Simulation summary

YAgSn intermetallic (P6_3mc)
functional: r²SCAN
mean Y Bader volume: 16.9 Å3
mean Ag Bader volume: 24.2 Å3
mean Sn Bader volume: 30.2 Å3

La3ScMg4 intermetallic (P4/mmm)
functional: r²SCAN
mean La Bader volume: 32.6 Å3
mean Sc Bader volume: 20.5 Å3
mean Mg Bader volume: 29.2 Å3

Ca2AgSn intermetallic (Fm-3m)
functional: r²SCAN
mean Ca Bader volume: 15.0 Å3
mean Ag Bader volume: 32.3 Å3
mean Sn Bader volume: 43.7 Å3

Zr4CuSnC2 (zirconium copper tin carbide) (P-6m2)
functional: r²SCAN
mean Zr Bader volume: 14.0 Å3
mean Cu Bader volume: 21.8 Å3
mean Sn Bader volume: 28.6 Å3
mean C Bader volume: 14.8 Å3

Rb2Mg5Sb4 (rubidium magnesium antimonide) (Cmcm)
functional: r2SCAN+rVV10
mean Rb Bader volume: 29.7 Å3
mean Mg Bader volume: 7.9 Å3
mean Sb Bader volume: 58.7 Å3

SrAg2HfF8 (strontium silver hafnium fluoride) (Pmmm)
functional: r²SCAN
mean Ag Bader volume: 19.6 Å3
mean Sr Bader volume: 16.2 Å3
mean Hf Bader volume: 9.7 Å3
mean F Bader volume: 13.6 Å3

NaCoIO6 (P312)
functional: r²SCAN
mean Na Bader volume: 8.6 Å3
mean Co Bader volume: 6.7 Å3
mean I Bader volume: 8.8 Å3
mean O Bader volume: 14.3 Å3

ZrO2 (Pnma)
functional: r²SCAN
mean Zr Bader volume: 10.1 Å3
mean O Bader volume: 12.7 Å3

SrS3O9 (P21)
functional: r²SCAN
mean Sr Bader volume: 17.8 Å3
mean S Bader volume: 7.3 Å3
mean O Bader volume: 16.6 Å3

AgAu4Sn intermetallic (C2/m)
functional: r²SCAN
mean Ag Bader volume: 16.0 Å3
mean Au Bader volume: 19.3 Å3
mean Sn Bader volume: 17.1 Å3

Ti3IrGa2 intermetallic (C2/c)
functional: r²SCAN
mean Ti Bader volume: 10.9 Å3
mean Ir Bader volume: 23.1 Å3
mean Ga Bader volume: 18.3 Å3

C18H22CoN4O16 (P-1)
functional: r2SCAN+rVV10
mean N Bader volume: 7.3 Å3
mean H Bader volume: 5.3 Å3
mean Co Bader volume: 9.0 Å3
mean C Bader volume: 9.2 Å3
mean O Bader volume: 15.7 Å3

amblygonite (LiAl(PO4)F)
functional: r²SCAN
mean Li Bader volume: 3.2 Å3
mean Al Bader volume: 3.1 Å3
mean P Bader volume: 2.7 Å3
mean O Bader volume: 14.5 Å3
mean F Bader volume: 12.1 Å3

Rb2KGaBr4 (rubidium potassium gallium bromide) (P2/m)
functional: r2SCAN+rVV10
mean Rb Bader volume: 29.1 Å3
mean K Bader volume: 21.7 Å3
mean Ga Bader volume: 26.3 Å3
mean Br Bader volume: 45.4 Å3

Ag5Au2Zn4 intermetallic (C2/m)
functional: r²SCAN
mean Ag Bader volume: 17.0 Å3
mean Au Bader volume: 20.2 Å3
mean Zn Bader volume: 12.9 Å3

Y4IrPd3 intermetallic (Pmm2)
functional: r²SCAN
mean Y Bader volume: 15.8 Å3
mean Pd Bader volume: 27.6 Å3
mean Ir Bader volume: 30.1 Å3